Simulation summary

* ThCr2Si2-type BaPd2As2 (space group I4/mmm): GGA-PBEsol N(E) within ~0.2 eV of EF 0.455 states/eV per atom
* η-Hf3N2, (0001) biaxial strain, ε = +2%: GGA-PBEsol N(E) within ~0.2 eV of EF 0.332 states/eV per atom, strain-induced change in total energy 14.37 meV per atom, mean in-plane normal stress in the tension-positive convention 8.109 GPa
* NiFeMn (space group Imm2, No. 44): vdW-DF-cx (remark: doubtful: the average over energy may be far from the value at the Fermi level itself, and can even change the other way) N(E) within ~0.2 eV of EF 1.452 states/eV per atom
* NbWC (space group P3m1): r²SCAN N(E) within ~0.2 eV of EF 0.344 states/eV per atom, ⟨vF⟩ 6.646 10⁵ m/s
* Al7Ni (space group P-6m2, No. 187): GGA-PBEsol N(E) within ~0.2 eV of EF 0.394 states/eV per atom
* LiMnNBr (space group P-6m2), at 4 GPa: r²SCAN N(E) within ~0.2 eV of EF 0.294 states/eV per atom, spin polarization ratio near the Fermi energy -20.70 %, largest on-site spin moment 4.018 Bohr magnetons
* Zr4CBi4 (space group I4/mmm, No. 139): GGA-PBEsol N(E) within ~0.2 eV of EF 0.989 states/eV per atom, C11 71.88 GPa, C12 43.38 GPa, C13 56.92 GPa, C33 117.6 GPa, C44 -12.15 GPa
* InTi2N MAX phase, -1.5% uniaxial strain parallel to [0001]: GGA-PBEsol N(E) within ~0.2 eV of EF 0.559 states/eV per atom
* Cd2Na4CS2 (space group P4/mmm, No. 123): GGA-PBEsol N(E) within ~0.2 eV of EF 0.396 states/eV per atom
* NbSSe (space group P-3m1, No. 164): PBE+D3(BJ) N(E) within ~0.2 eV of EF 0.889 states/eV per atom
* ThPt2Ge2 (space group P4/nmm): r²SCAN N(E) within ~0.2 eV of EF 0.357 states/eV per atom
* Ta2LiAgS6 (space group Cmmm, No. 65), pressure: 4.5 GPa: revTPSS N(E) within ~0.2 eV of EF 0.193 states/eV per atom
* NbV2N3 (space group P-6, No. 174), (0001) biaxial strain, ε = +2.25%: rSCAN N(E) within ~0.2 eV of EF 0.256 states/eV per atom, strain-induced change in total energy 20.47 meV per atom, mean in-plane normal stress in the tension-positive convention 14.53 GPa
* ordered Zr0.5Hf0.5N (space group Pmmn, No. 59), uniaxial [010] strain of -2.25%, laterally clamped: LDA N(E) within ~0.2 eV of EF 0.247 states/eV per atom
* AlCuNiCo (space group P4mm, No. 99): GGA-PBEsol N(E) within ~0.2 eV of EF 0.893 states/eV per atom, spin polarization ratio near the Fermi energy -53.95 %, largest on-site spin moment 1.451 Bohr magnetons
* Sn2TaS6 (space group P-3m1, No. 164): LAK N(E) within ~0.2 eV of EF 0.245 states/eV per atom